## clean TiN(100), reaction [C5H9O2]* + Mo(CO)6 → [C5H9O2]Mo(CO)5* + CO at a full inhibitor layer of pivalic acid (bound by tBuCOOH → C5H9O2* + ½ H2; 3.9 per nm²), less one molecule per cell,, 1.78 nm² cell, gas at 10 Pa
transition-state theory on rev-vdW-DF2//r²SCAN+rVV10 results
remark: not checked against measurements; from a constrained structure, not a true saddle; its electronic state is in doubt; with estimated vibrations
log10(k/s⁻¹) from the adsorbed state at 250 °C: -35.8

## amorphous SiO2 film surface with an areal OH density of 4.1/nm², reaction [C6H5O3P]H* + MoO2Cl2 → [C6H5O3P]MoO2Cl* + HCl at a full inhibitor layer of phenylphosphonic acid (bound by PhPO3H2 + OH* → PC6H6O3* + H2O; 3.4 per nm²), 1.45 nm² cell, gas at 10 Pa
transition-state theory on ωB97M-V//r²SCAN+rVV10 results
remark: not checked against measurements; one patch of a glass that a learned potential made; the slab has a lower form; with estimated vibrations
base-10 logarithm of the per-site net rate in s⁻¹ at 250 °C, assuming no competing reactions: -1.5
base-10 logarithm of the per-site net rate in s⁻¹ at 400 °C, assuming no competing reactions: -1.4
base-10 logarithm of the per-site net rate in s⁻¹ at 550 °C, assuming no competing reactions: -1.2

## model native oxide of Mo: a-MoO3, 4.1 OH nm⁻², reaction O-H* + Mo(C6H6)2 → O-Mo(C6H6)(C6H6·H)*, 1.46 nm² cell
r²SCAN+rVV10 results
remark: this method missed its lab check on barriers; a higher saddle may lie on the way; a lower path may exist; a structure isn't fully relaxed; an unconfirmed saddle; one patch of a glass that a learned potential made
transition-state energy relative to the adsorbed state: 1.58 eV
apparent activation energy relative to the separated reactants: -0.88 eV

## bare Ru(0001), reaction Ru(EtCp)(dmpd) → C14H19Ru* + H* (by C-H scission; Ru(EtCp)(dmpd) = (2,4-dimethylpentadienyl)(ethylcyclopentadienyl)ruthenium) at a full inhibitor layer of ethanol (bound by EtOH → C2H5O* + ½ H2; 5.7 per nm²), 1.57 nm² cell, gas at 10 Pa
transition-state theory on r²SCAN+rVV10 results
remark: not checked against measurements; an unconfirmed saddle; the inhibitors move aside, over an unknown barrier; with estimated vibrations
Arrhenius Ea of the reaction from the adsorbed state at 250 °C: 1.46 eV
log10(A / s⁻¹) for the reaction from the adsorbed state at 250 °C: 14.0
log10(k/s⁻¹) from the adsorbed state at 250 °C: -0.1
log kb (base 10, backward reaction, s⁻¹) at 250 °C: 8.6
log10 of the reactive sticking probability at 250 °C: -14.2

## amorphous HfO2 film surface with an areal OH density of 6.7/nm², reaction C8H11O3Si* + H* → C8H12O3Si at a full inhibitor layer of trimethoxy(phenyl)silane (bound by SiPh(OMe)3 + H* → SiC8H11O2* + CH4O; 2.5 per nm²), 1.19 nm² cell
transition-state theory on optB88-vdW//r²SCAN+rVV10 results
remark: r2SCAN+rVV10 missed its lab check on layers' densities and losses; an unconfirmed saddle; one patch of a glass that a learned potential made; the loss may only thin the layer; with estimated vibrations
base-10 logarithm of the per-site net rate in s⁻¹ at 150 °C, assuming no competing reactions: -5.2
base-10 logarithm of the per-site net rate in s⁻¹ at 250 °C, assuming no competing reactions: 0.0
base-10 logarithm of the per-site net rate in s⁻¹ at 350 °C, assuming no competing reactions: 3.4
base-10 logarithm of the per-site net rate in s⁻¹ at 450 °C, assuming no competing reactions: 5.2

## clean tungsten (110) surface, reaction [C5H14NSi]* + Si2Cl6 → Cl* + [C5H14NSi]Si(SiCl3)Cl2* at a full inhibitor layer of (dimethylamino)trimethylsilane (bound by SiMe3(NMe2) → SiC5H14N* + ½ H2; 2.0 per nm²), 1.48 nm² cell, gas at 10 Pa
transition-state theory on rev-vdW-DF2//r²SCAN+rVV10 results
remark: not checked against measurements; an unconfirmed saddle; the product can fall back, so it assumes a further step that takes 1 s; with estimated vibrations
base-10 logarithm of the per-site net rate in s⁻¹ at 250 °C, assuming no competing reactions: -14.2
base-10 logarithm of the per-site net rate in s⁻¹ at 400 °C, assuming no competing reactions: -14.2
base-10 logarithm of the per-site net rate in s⁻¹ at 550 °C, assuming no competing reactions: -14.2

## clean copper (111) surface, reaction HfCp(NMe2)3 → Hf(C5H5)(NMe2)2* + NMe2* (HfCp(NMe2)3 = (cyclopentadienyl)tris(dimethylamido)hafnium) at a full inhibitor layer of (dimethylamino)dimethyl(octyl)silane (bound by SiMe2(nOct)(NMe2) → SiC12H28N* + ½ H2; 1.3 per nm²), 1.48 nm² cell, gas at 10 Pa
transition-state theory on r²SCAN+rVV10 results
remark: not checked against measurements; an unconfirmed saddle; the product can fall back, so it assumes a further step that takes 1 s; with estimated vibrations
base-10 logarithm of the per-site net rate in s⁻¹ at 150 °C, assuming no competing reactions: -36.7
base-10 logarithm of the per-site net rate in s⁻¹ at 250 °C, assuming no competing reactions: -33.0
base-10 logarithm of the per-site net rate in s⁻¹ at 350 °C, assuming no competing reactions: -30.4

## bare cubic TaN(100), distorted, reaction EtOH → OEt* + H* (by O-H scission, with the H going to the surface's N; EtOH = ethanol), 1.54 nm² cell
rev-vdW-DF2//r²SCAN+rVV10 results
remark: r2SCAN+rVV10 missed its lab check on barriers; a structure isn't fully relaxed; its electronic state is in doubt; the ideal slab's distortion is peculiar to this cell
transition-state energy relative to the adsorbed state: 0.29 eV
apparent activation energy relative to the separated reactants: -0.80 eV